{"compound": "CuS2C2O6F6", "space_group": "P-1", "system": "2D slab, 1 layer", "method": "HSE06+D3(BJ)", "remark": "doubtful", "average electron effective mass [m_0]": 4.89}
{"compound": "CsH2I", "space_group": "Pmmn", "method": "PBEsol+D3(BJ)", "average electron effective mass [m_0]": 1.01}
{"compound": "WMoS3Se", "space_group": "C2/m", "method": "HSE06+D3(BJ)", "average electron effective mass [m_0]": 0.53}
{"compound": "YScSe2O6F2", "space_group": "Pm", "method": "PBEsol", "average electron effective mass [m_0]": 2.36}
{"compound": "PdPt2Zn2O8 (palladium platinum zinc oxide)", "space_group": "C2", "method": "PBEsol", "average electron effective mass [m_0]": 1.40}
{"compound": "GaCl", "space_group": "C2/m", "system": "sheet, 3 layers", "method": "LDA", "average electron effective mass [m_0]": 0.50}
{"compound": "NaLiCaMgBr6", "space_group": "R3", "method": "HSE06", "average electron effective mass [m_0]": 0.33}
{"compound": "Mg2Zn8Se2Te3S5", "space_group": "Pm", "method": "LDA", "average electron effective mass [m_0]": 0.13}
{"compound": "LiZnCdGaSe4", "space_group": "I-4", "method": "PBEsol+U", "average electron effective mass [m_0]": 0.15}
{"compound": "KAg3ZrSe4 (potassium silver zirconium selenide)", "space_group": "P-43m", "method": "MS-PBEl", "average electron effective mass [m_0]": 0.29}
{"compound": "LiNbFeSn intermetallic", "space_group": "F-43m", "method": "PBEsol", "average electron effective mass [m_0]": 0.41}
{"compound": "ordered GaSe0.5S0.5", "space_group": "P2/m", "system": "2D slab, 2 layers", "method": "r2SCAN+D4", "average electron effective mass [m_0]": 0.22}